| compound | space group | case | method | remark | substitution energy [eV] |
|---|---|---|---|---|---|
| tetradymite-type Bi2Se2Te | - | C substitutional on Se (C_Se), substitution level 1/14 | r2SCAN+D3(BJ) | - | 5.57 |
| In5Al2NP6 | #1 | C substitutional on P (C_P) (site 3 of 6), substitution level 1/12 | AM05 | doubtful: it includes the strain energy of another functional's geometry | 2.81 |
| TiHfCN | Pmm2 | Sn substituting for Ti (next to 2 C and 4 N), 1 in 8 | GGA-PBEsol | - | 5.68 |
| rutile GeO2 | P42/mnm | Mo substituting for Ge, 1 in 8 | r²SCAN | - | 0.07 |
| CoSn2 | #140 | Au substitutional on Co (Au_Co), substitution level 1/8 | DFT-LDA | doubtful: it includes the strain energy of another functional's geometry | 0.55 |
| ordered Ga0.625Al0.375Se0.5S0.5 | #156 | Te substitutional on S (Te_S) (site 1 of 4), substitution level 1/12 | r2SCAN+rVV10 | doubtful: it includes the strain energy of another functional's geometry | 1.36 |
| Ba2YSnO6 | #225 | F substitutional on O (F_O), substitution level 1/18 | SevenNet-0 (machine-learned potential) | - | -3.24 |
| Ag6GeSO8 | #141 | Te substitutional on Ag (Te_Ag) (5-fold site), substitution level 1/12 | HSE | doubtful: it includes the strain energy of another functional's geometry | 0.07 |
| RhCo3N | #221 | O substitutional on N (O_N), substitution level 1/8 | r²SCAN | - | -0.83 |
| Sr2Pd6BSi | #166 | Ba substitutional on Sr (Ba_Sr), substitution level 1/8 | vdW-DF-C09 | doubtful: it includes the strain energy of another functional's geometry | 0.26 |
| HfTi4Mo3Si8 | #25 | As substitutional on Si (As_Si) (site 2 of 4), substitution level 1/16 | GGA-PBEsol | - | 0.13 |
| BaSr4Zn | #123 | Al substitutional on Zn (Al_Zn), substitution level 1/4 | r²SCAN | doubtful | 0.05 |
| D022 NbPd3 | - | Sn substitutional on Pd (Sn_Pd) (site 1 of 2), substitution level 1/27 | r²SCAN | - | 0.23 |
| MoSi2-type Au2Al | - | Hg substitutional on Al (Hg_Al), substitution level 1/9 | PET-OMat-S (machine-learned potential) | - | 1.66 |
| Si2N2O | Cmc21 | Au substituting for Si, 1 in 16 | optB86b-vdW | doubtful: it includes the strain energy of another functional's geometry | 9.95 |
| Sr2Au3Ga | #25 | Zn substitutional on Ga (Zn_Ga), substitution level 1/4 | mBEEF | doubtful: it includes the strain energy of another functional's geometry | 0.30 |
| LiZrPdIn | #216 | Hg substitutional on In (Hg_In), substitution level 1/8 | r²SCAN | - | 1.11 |
| Y2PdCuAl4 | #38 | Ni substitutional on Cu (Ni_Cu), substitution level 1/4 | r²SCAN | - | -0.65 |
| ordered RbCuS0.5Te0.5 | #38 | Sb substitutional on S (Sb_S), substitution level 1/6 | MACE-MPA-0 (machine-learned potential) | - | 1.91 |
| V2CoPd | #123 | Cd substitutional on Pd (Cd_Pd), substitution level 1/8 | r²SCAN | - | 1.20 |
| ε-CoSi | - | Mo substitutional on Co (Mo_Co), substitution level 1/16 | LAK | doubtful: it includes the strain energy of another functional's geometry | 1.33 |
| Ta4InC2As | #187 | P substitutional on As (P_As), substitution level 1/4 | r²SCAN | - | -0.71 |
| Ga2NP | #8 | Si substitutional on Ga (Si_Ga) (site 1 of 6), substitution level 1/12 | PET-MAD-S 1.6 (machine-learned potential) | - | 0.24 |
| SC16 GaAs | - | Ge substitutional on As (Ge_As), substitution level 1/16 | GAM | doubtful: it includes the strain energy of another functional's geometry | 1.01 |